Calculations on MgTiAuLi (space group F-43m) with PBEsol yield a min. optical phonon freq. at Γ (imag. as negative) of 166.2 cm^-1.
Calculations on Zn3Si (space group Cmmm) with LDA yield a mean atomic volume of 14.0 Å3/atom.
With PET-OMAD-S (machine-learned potential), we obtain for In5N3As2 (space group C2) a Debye temperature (elastic) of 297.7 K.
With BEEF-vdW, we obtain for NbPt (space group P4/mmm) an E_form of -0.62 eV atom⁻¹.
With r2SCAN+SOC, we obtain for Zn4AgInSc6 (space group I4/mmm) a mean atomic volume of 19.4 Å3/atom.
With WC, we obtain for Cs2SeI4 (space group I4/mmm) a calculated band gap of 1.49 eV.
With PBEsol, we obtain for ZnCd3S4 (space group R3m) (remark: without LO-TO splitting) an ω_max(Γ) of 324 cm^-1.
With LDA, we obtain for AlRuAs (space group P4/nmm) a mean atomic volume of 15.5 Å3/atom.
With BLYP, we obtain for L12 Cu3Pt (+1% strain applied along the [110] axis) a mean atomic volume of 13.6 Å3/atom.
With SevenNet-l3i5 (machine-learned potential), we obtain for VAlO4 (space group P2/c) a min. optical phonon freq. at Γ (imag. as negative) of 133.6 cm^-1.
With PET-MAD-S 1.6 (machine-learned potential), we obtain for AlGaBP3 (space group P3m1) (at 16 GPa) a mean atomic volume of 15.3 Å3/atom.
Calculations on Pt10TaHf (space group C2/m) with HSE06 yield an E_form of -0.76 eV atom⁻¹.
With r2SCAN, we obtain for Y2Al2Se (space group R-3m) (on the lattice of Y2Ga2Se) a c-axis resistivity scaling figure of merit (ρ_0λ) of 24.67 10⁻¹⁶ Ω m².
With DSH, we obtain for karrooite (MgTi2O5) (space group Cmcm) a calculated direct gap E_g,dir of 5.912 eV. Measurements on it find a band gap of 3.6 eV (298 K).
Calculations on AgYO2 (space group P63/mmc) with r2SCAN yield a min. optical phonon freq. at Γ (imag. as negative) of 28.91 cm^-1, a ⟨ε_∞⟩ of 4.600, an orientationally averaged refractive index in the long-wavelength limit of 2.145 and a birefringence Δn (n_e − n_o) of -0.058.
With HLE16, we obtain for Fr2TlInI6 (space group Fm-3m) a calculated direct gap E_g,dir of 1.840 eV.